First-principles data

Calculations on HfTaSe4 (P2/m) with PBE+D3(BJ) yield a formation enthalpy of -1.0 eV/atom. Calculations on Ta3Hf3C2N (P3) with DFT-LDA (remark: doubtful: it includes the strain energy of another functional's geometry) yield a formation enthalpy of -0.9 eV/atom. With DFT (PBE), we obtain for TiW2NbO8 (Cmm2) a formation enthalpy of -2.3 eV/atom. With DFT (PBE), we obtain for HfZrS3O (Amm2) a formation enthalpy of -1.9 eV/atom. Calculations on Ag3Bi2SbS6 (P-3m1) with DFT (PBE) yield a formation enthalpy of -0.2 eV/atom. With DFT (PBE), we obtain for W2SiC (P4/mmm) a formation enthalpy of 0.8 eV/atom. With MACE-MPA-0 (machine-learned potential), we obtain for monoclinic Y2O3 a formation enthalpy of -3.7 eV/atom. Measurements on Y2O3 (cubic, Ia-3) find a formation enthalpy of -455.4 kcal/mol (298 K). Calculations on LiIn3 (Pm-3m) with DFT-LDA yield a formation enthalpy of -0.2 eV/atom. With revPBE, we obtain for BaNiO3-type BaZrSe3 (remark: doubtful: it includes the strain energy of another functional's geometry) a formation enthalpy of -1.7 eV/atom. Calculations on ordered Zn0.5Hg0.5S0.5Te0.5 (P4/mmm) with MACE-MPA-0 (machine-learned potential) yield a formation enthalpy of 0.0 eV/atom. With DFT (PBEsol), we obtain for TiGeSi2O8 (Immm) a formation enthalpy of -2.6 eV/atom. With PET-OMAD-S (machine-learned potential), we obtain for MgAl7 (R-3m) a formation enthalpy of 0.0 eV/atom. With DFT (PBE), we obtain for LaInAs (I41md) a formation enthalpy of -0.7 eV/atom. With PET-OMat-S (machine-learned potential), we obtain for K4ZnP2 (R-3m) a formation enthalpy of -0.4 eV/atom. With SevenNet-l3i5 (machine-learned potential), we obtain for BaSrHfSnO6 (I-4) a formation enthalpy of -2.8 eV/atom. With DFT-LDA, we obtain for Mn3Co (Cmmm) a formation enthalpy of 0.1 eV/atom.